First-principles data

## monoclinic HfO2 (P2_1/c, #14), lead incorporated on the hafnium sublattice, charge -1, spin 1/2, about C1 symmetry, nucleus: O with 2 Hf at 1.99 to 2.08 Å and 1 Pb at 2.18 Å, 2.18 Å from the atom with the most spin
r2SCAN on HSE06 geometries results
remark: this charge is never the stable one; in a test radical the isotropic part was over 25% off the all-electron value
¹⁷O isotropic hyperfine coupling constant: -64.0 MHz
anisotropic ¹⁷O hyperfine coupling constant b (A∥ = a + 2b): -15.2 MHz